* Ge5SnN8 (I-4): revTPSS electron effective mass m* 0.14 mₑ
* ordered Mg₀.₁₂₅Hg₀.₃₇₅Zn₀.₅S (Pm, no. 6): DFT-LDA electron effective mass m* 0.09 mₑ
* zircon-type ScPO4 (I41/amd), +1.5% uniaxial strain along [110]: DFT (PBE) (remark: doubtful) electron effective mass m* 2.50 mₑ
* Cs2RbTaO8 (I-42m): DFT (PBE) electron effective mass m* 1.28 mₑ
* Ge3Si3N8 (C2), +1% biaxial strain in the (010) plane: DFT-LDA electron effective mass m* 0.37 mₑ
* ordered SrHf₀.₅Zr₀.₅O₃ (I4/m, no. 87): WC electron effective mass m* 0.66 mₑ
* Sc₂Ge₂Te₅ (P3̄m1, no. 164): DFT-LDA electron effective mass m* 0.49 mₑ
* SiGe5N8 (Pm): DFT (PBEsol) electron effective mass m* 0.28 mₑ
* MgZn₂O₃ (Cm, no. 8): revPBE electron effective mass m* 0.23 mₑ
* Sc2Ge2Se5 (P-3m1): DFT (PBEsol) electron effective mass m* 0.23 mₑ
* Al₂BN₃ (P6₃mc, no. 186): DFT (PBEsol) electron effective mass m* 0.50 mₑ
* InAlMgO4 (R3m), +3% shear strain between [11-20] and [0001]: r²SCAN+D3(BJ)-ATM electron effective mass m* 0.32 mₑ
* SiGeP₂O (P2₁, no. 4), +1.5% biaxial strain in the (010) plane: DFT (r2SCAN) electron effective mass m* 0.46 mₑ
* ordered Ge₀.₅Si₀.₅O₂ (F4̄3m, no. 216), at 5 GPa: DFT (PBE) electron effective mass m* 0.51 mₑ
* BaGe₆N₈ (Imm2, no. 44): DFT (PBE) (remark: doubtful) electron effective mass m* 0.77 mₑ
* PbGe₃S₄ (Pm, no. 6): rev-vdW-DF2 (remark: doubtful) electron effective mass m* 0.50 mₑ
* ordered YGa₀.₅Al₀.₅O₃ (Cm, no. 8): DFT (PBE) electron effective mass m* 0.47 mₑ
* LaYO₃ (P3̄m1, no. 164): DFT (PBEsol) electron effective mass m* 1.04 mₑ
* YGaAl2N4 (C2/m), -0.5% uniaxial strain along [100]: DFT-LDA electron effective mass m* 0.43 mₑ
* Bi₂WO₆ (Cmce, no. 64): DFT (PBEsol) (remark: doubtful) electron effective mass m* 0.32 mₑ
* CsPbI₃ (Pm3̄m, no. 221), on the lattice of CsPbBr3: PW91 electron effective mass m* 0.11 mₑ
* rutile-type VF₂: mBJ electron effective mass m* 1.81 mₑ
* ordered Cd₀.₂Zn₀.₈S₀.₈Se₀.₂ (R3m, no. 160), +4.5% shear strain between [1-100] and [0001]: DFT (PBE) (remark: doubtful: the differences between the cells may be largely numerical noise or rounding) electron effective mass m* 0.13 mₑ
* SnSiN₂O (Cc, no. 9): mBJ electron effective mass m* 0.48 mₑ